Crystal  Symmetry  Functional  Remark  Result
iron chromium germanide (Fe₂CrGe)  No. 216  r2SCAN meta-GGA  -  plasma frequency 2.39 eV; rms Fermi velocity 3.03 ×10⁵ m/s; resistivity times mean free path 29.3 ×10⁻¹⁶ Ω m²; spin polarisation of current 98 %
C₆H₁₈HgMnN₄Sb₂Se₅  No. 2  r²SCAN+rVV10  -  mean Bader basin volume (N) 12.2 Å³; mean Bader basin volume (H) 5.5 Å³; mean Bader basin volume (Hg) 25.4 Å³; mean Bader basin volume (Mn) 12.9 Å³; mean Bader basin volume (Sb) 27.2 Å³; mean Bader basin volume (C) 7.6 Å³
Co₂Rh₃ intermetallic  No. 71  r²SCAN+SOC  -  orbital moments (spins along c, Co) 0.091 μB; orbital moments (spins along b, Co) 0.083 μB
CaMgCu  P21/c  r2SCAN meta-GGA  -  colour CIELAB (L*) 91; colour CIELAB (a*) -2; colour CIELAB (b*) 7; colour CIELAB (C*) 8
silver tetracyanoaurate(III)  No. 13  r²SCAN shifted to the HSE06 gap  -  refractive index at long wavelengths 1.74; electronic permittivity 3.03; refractive index at 589 nm 1.78; birefringence at long wavelengths 0.198; birefringence at 589 nm 0.213; Abbe number 24
cobalt scandium tin oxide (CoSc₂SnO₆)  No. 146  r²SCAN+U  -  electrons per atom (filled shells, Co 3d) 7.2; band centre from the valence band top (filled shells, Co 3d) -2.30 eV; electrons per atom (filled shells, Sc 3d) 1.2; band centre from the valence band top (filled shells, Sc 3d) -3.10 eV; electrons per atom (filled shells, Sn 5s) 0.6; band centre from the valence band top (filled shells, Sn 5s) -6.74 eV
Ti₃Au₄ intermetallic  No. 139  r2SCAN meta-GGA  -  magnetic moment 0.09 μB per atom
DyBi₂O₄Br  No. 123  GW (G₀W₀@r²SCAN)  4f levels left out  theoretical band gap 2.74 eV
YNiGa₂ intermetallic  No. 63  r2SCAN meta-GGA  -  interband ε2 (0.5 eV) 42; interband ε2 (0.75 eV) 29; interband ε2 (1 eV) 20; interband ε2 (1.25 eV) 24; interband ε2 (1.5 eV) 30; interband ε2 (2 eV) 19
FeGeSe  No. 14  r2SCAN meta-GGA  -  field gradient Vzz (Fe) 8.59 ×10²¹ V/m²; field gradient's asymmetry (Fe) 0.95; field gradient Vzz (Ge) -23.6 ×10²¹ V/m²; field gradient's asymmetry (Ge) 0.10; quadrupole coupling size (Ge) 112 MHz; highest NQR line (Ge) 18.6 MHz
francium fluoride (FrF₃)  No. 19  r²SCAN+SOC  -  valence spin splitting 24 meV; valence spin splitting coefficient α 0.18 eV Å; conduction spin splitting 0.00 meV
LiLaPH  No. 129  r2SCAN meta-GGA  -  volume 16.9 Å³ per atom
Zr₂ON₂  No. 1  r²SCAN shifted to the HSE06 gap  -  refractive index at long wavelengths 2.57; electronic permittivity 6.60; refractive index at 589 nm 2.70; birefringence at long wavelengths 0.014; birefringence at 589 nm 0.014; Abbe number 16
HfCoRhZn intermetallic  No. 216  r2SCAN meta-GGA  -  mean Bader charge (Hf) 1.61 e; mean Bader charge (Co) -0.49 e; mean Bader charge (Rh) -1.24 e; mean Bader charge (Zn) 0.12 e
silver manganese indium sulfide (Ag₂MnInS₄)  No. 82  r2SCAN meta-GGA  -  formation energy -0.56 eV per atom
barium platinum zinc germanide (Ba₂PtZn₃Ge₄)  No. 115  r2SCAN meta-GGA  -  electrons per atom (filled shells, Ge 4s) 1.7; band centre from the Fermi level (filled shells, Ge 4s) -8.34 eV; electrons per atom (filled shells, Ge 4p) 3.5; band centre from the Fermi level (filled shells, Ge 4p) -2.71 eV